Trimethoxy(phenyl)silane adsorbed on model SiOCH: methylated a-SiO2, 2.8 Si-CH3 nm⁻², 1.4 OH nm⁻² (1.45 nm² of surface per supercell) was studied in ωB97M-V//r2SCAN+rVV10 (remark: not checked against measurements; one patch of a glass that a learned potential made; the slab may have a lower form), where its energy change on adsorption of the intact molecule (negative if bound) equals -1.22 eV.
Within PBEsol + transition-state theory with r2SCAN vibrations, CoSi (P213, No. 198) (Si excess of 0.2 at.%) (remark: the same calculation in r2SCAN missed its lab check on diffusion in compounds; the vibrations' electronic state is unsure; a lower path may exist) is found to have a log₁₀ of the Si diffusivity for net mass transport (not the tracer diffusivity) in cm²/s at 100 °C of -55.5, a log₁₀ of the Si diffusivity for net mass transport (not the tracer diffusivity) in cm²/s at 300 °C of -35.3 and a log₁₀ of the Si diffusivity for net mass transport (not the tracer diffusivity) in cm²/s at 400 °C of -29.7.
CH2CH2OH* → CH2CHOH* + H* on Mo(110) was studied in harmonic transition-state theory on r2SCAN+rVV10//rev-vdW-DF2 (remark: the same calculation in rev-vdW-DF2 missed its lab check on barriers), where its log₁₀ of the forward rate constant k_f (s⁻¹) at 200 °C equals 10.9, its log₁₀ of the forward rate constant k_f (s⁻¹) at 300 °C equals 11.2, its log₁₀ of the forward rate constant k_f (s⁻¹) at 400 °C equals 11.5 and its log10 of the reverse reaction rate per site in s⁻¹ at unit coverages and 300 °C equals 5.4.
the fourth transition state in the aqueous cleavage of the Si-O bond of Si(OH)F2-OSiH3 (a cluster model of SiO2) by HF2⁻ (3 further explicit waters, etchant at 1 mol/L, associative path; at this point: Si-O breaks) was studied in ωB97M-V/SMD//B3LYP-D4, where its Si–O(leaving group) Wiberg bond index equals 0.07, its intrinsic atomic orbital partial charge on the central silicon atom equals 2.03 e and its partial charge on the leaving oxygen from intrinsic atomic orbital analysis equals -0.90 e.
An ordered monolayer of the thiol C2H6S (R-SH → RS* + ½ H2, R = ethyl) on bare Ag(111) surface (coverage 3.97 molecules nm⁻², 2 per surface cell) was studied in rev-vdW-DF2 (remark: not checked against measurements; without the metal adatoms that real thiolates bind), where its per-molecule reaction energy ΔE_r (from the uncoated surface and gaseous reactant, ΔE_r < 0 favorable) equals -0.79 eV and its ΔE_rxn per unit area (vs uncoated surface + gas, negative if exothermic) equals -3.2 eV/nm².
the cleavage of adsorbed SiHBr2 into adsorbed SiBr2 and one H adatom on the Si-terminated (021) face of TiSi2 in the C49 structure (lattice constants ordered a < c < b) was studied in r2SCAN+rVV10//rev-vdW-DF2 (remark: not checked against measurements), where its ΔE_r (each adsorbed species calculated separately) equals -0.35 eV.
Within optB88-vdW//rev-vdW-DF2, surface-bound SiCl2I2 on (10-11)-oriented hexagonal MoSi2 with silicon termination (remark: the same calculation in rev-vdW-DF2 missed its lab check on binding energies) is found to have a harmonic free energy of adsorption at 10 Pa and 200 °C of 0.58 eV, a harmonic free energy of adsorption at 10 Pa and 300 °C of 0.84 eV and a harmonic free energy of adsorption at 10 Pa and 400 °C of 1.11 eV.
The reaction Mo(CO)6 → Mo(CO)5* + CO* at a full inhibitor layer of ethanethiol (bound by EtSH → C2H5S* + ½ H2; 6.1 per nm²), less one molecule per cell, on clean W(110) surface (lateral cell area 1.48 nm², under 10 Pa of gas) was studied in transition-state theory on r2SCAN+rVV10 (remark: not checked against measurements; from a constrained structure, not a true saddle; other bonds change too; the inhibitors move aside, over an unknown barrier; the top may be a constrained point on the way into the layer; with estimated vibrations), where its log10(k_rev/s⁻¹) at 250 °C equals -7.7.